Calculated properties

Ti4O7 in P-1 by HSEsol => spin moment of Ti 0.63 μB